{"formula": "Ca2In3As3", "sg": "P4mm", "xc": "SevenNet-l3i5 (machine-learned potential)", "bulk modulus [GPa]": 22}